First-principles data

1. alpha-cristobalite SiO<sub>2</sub> (101) surface carrying 4.9 × 10¹⁴ single silanols/cm², band of the rock of CH3 bonded to Si (the 3rd highest in wavenumber of 4 such; one mode per cell) at the reacting site after the step O-H* + SiMe3Cl → O-SiMe2Cl* + CH4, simulation cell of 1.6 nm²: r²SCAN+rVV10 (remark: not checked against measurements; the product may have lower forms) IR intensity per cell with the field normal to the surface 0.2 km/mol